DFT results

With WC, we obtain for a (010) slab of Al1 As3 Ga1 In1 (space group Imm2, #44) (d_slab = 10.3 Å) (remark: doubtful: it includes the strain energy of another functional's geometry) a surface energy of 0.69 J/m2.
Calculations on Al2 Mn1 Ni1 (space group P4/mmm, #123) with DFT-PBE yield a formation energy of -0.47 eV/atom.
With DFT-PBEsol, we obtain for the (11-20) surface of MnCo (space group P-6m2) (6.1 Å film) (remark: doubtful) a mean distance to the nearest neighbour of 2.371 Å, a distance between the film's outermost nuclei of 5.064 Å and a shortest distance between two atoms of 2.348 Å.
With MACE-MPA-0 (machine-learned potential), we obtain for Bi1 Fe1 O6 Pb1 Ti1 (space group Imm2, #44) a volume of 14.3 Å³/atom.
Calculations on a neutral La vacancy (site 1 of 3) in La1 Y1 (space group R3m, #160) (supercell of 24 atoms) with DFT-r2SCAN yield a density of states within about 0.4 eV of the Fermi level of 1.522 states/eV per atom.
With MACE-MPA-0 (machine-learned potential), we obtain for NaN3 (space group C2/m) (remark: doubtful) a volume of 16.0 Å³/atom.
Calculations on the (100) surface of MgZnO2 (space group Ama2) (11.5 Å film) with MACE-MPA-0 (machine-learned potential) yield a surface energy of 1.30 J/m2.
With MACE-MPA-0 (machine-learned potential), we obtain for neutral Sn on the Ti site in full-Heusler TiCo2Sn (32-atom cell, chemical potentials of the pure elements) a formation energy of 2.33 eV.
Calculations on a (10-10) slab of Al2 Nb1 Ru4 Ti1 (space group R-3m, #166) (d_slab = 5.0 Å) with DFT-PBEsol yield a work function of 4.27 eV.
With GW (G₀W₀@PBE), we obtain for As1 Br3 Sr3 (space group Pm-3m, #221) a theoretical band gap of 2.65 eV.
With r2SCAN+D3(BJ), we obtain for Fe substituting for Mo (next to 5 S and 1 Se) in WMoS3Se (space group Cm) (1 in 4) a net spin moment of the cell of 2.001 μB and a largest spin moment on one atom of 2.380 μB.
With DFT-PBE, we obtain for a (110) slab of Hf1 Pt1 Si1 (space group Pnma, #62) (d_slab = 6.7 Å) (remark: doubtful: it includes the strain energy of another functional's geometry) a surface energy of 2.21 J/m2.
With vdW-DF2, we obtain for a (10-10) slab of Lu1 S1 (space group P6_3/mmc, #194) (d_slab = 18.8 Å) (remark: doubtful) a density of states at the Fermi level of 0.686 states/eV per atom.
With DFT-PBE, we obtain for the (10-10) surface of ZrN (space group P63/mmc) (8.3 Å film) a mean distance to the nearest neighbour of 2.246 Å, a distance between the film's outermost nuclei of 6.757 Å and a shortest distance between two atoms of 2.182 Å.
With PET-OMat-S (machine-learned potential), we obtain for a (11-20) slab of Al3 Cu4 (space group R-3m, #166) (d_slab = 6.7 Å) a surface energy of 1.21 J/m2.
With PET-MAD-S 1.6 (machine-learned potential), we obtain for WTiO4 (space group P21/c) a volume of 10.9 Å³/atom.